amorphous Si3N4 with 4.3 NH2 and 4.3 NH per nm², tetrakis(tert-butoxo)hafnium adsorbed, 2.33 nm² cell, gas at 10 Pa / transition-state theory on HSE06-D3(BJ)//r2SCAN+rVV10 (remark: not checked against measurements; one patch of a glass that a learned potential made; the slab has a lower form) / log10 of the equilibrium fractional coverage by the intact molecule at 250 °C, ignoring reactions: -6.2
non-crystalline SiO2 with 4.1 surface OH groups per square nanometer, Mo(CO)6 adsorbed on a full inhibitor layer of pivalic acid (bound by tBuCOOH + OH* → C5H9O2* + H2O; 2.8 per nm²), less one molecule per cell,, 1.45 nm² cell, gas at 10 Pa / transition-state theory on optB88-vdW//r2SCAN+rVV10 (remark: not checked against measurements; one patch of a glass that a learned potential made; the slab has a lower form; with estimated vibrations) / log10 of the equilibrium fractional coverage by the intact molecule at 250 °C, ignoring reactions: -4.5